First-principles data

PBEsol on r²SCAN geometries predicts that Sb in solid solution in Ru₂Al₃ in No. 139 (rich limits set by the pure elements or spontaneous vacancies, ignoring other compounds) (remark: the same calculation in r2SCAN missed its lab check; this route is in doubt) has an activation energy for Ru-vacancy-mediated diffusion at equilibrium under Ru-rich conditions, referenced to the most stable site of 8.44 eV, an equilibrium activation energy Q for diffusion via Al vacancies in the Ru-rich limit, measured from its lowest-energy site of 2.98 eV, an equilibrium activation energy Q for diffusion via Ru vacancies in the Al-rich limit, measured from its lowest-energy site of 3.97 eV and an activation energy for Al-vacancy-mediated diffusion at equilibrium under Al-rich conditions, referenced to the most stable site of 4.10 eV.
optB86b-vdW on r²SCAN geometries gives Rh in solid solution in ruthenium monoaluminide in No. 221 (rich limits set by the pure elements or spontaneous vacancies, ignoring other compounds) (remark: the same calculation in r2SCAN missed its lab check) an activation energy for Ru-vacancy-mediated diffusion at equilibrium under Ru-rich conditions, referenced to the most stable site of 3.83 eV and an equilibrium activation energy Q for diffusion via Ru vacancies in the Al-rich limit, measured from its lowest-energy site of 2.57 eV.